Computed values

| Compound | Space group | System | Functional | Energy relative to the P-3m1 order with 12% unlike pairs [meV/atom] |
|---|---|---|---|---|
| TiNbC | P$\bar{3}$m1 | P$\bar{3}$m1 chemical order, 25% hetero-pairs | PET-OMat-S (machine-learned potential) | 17.66 |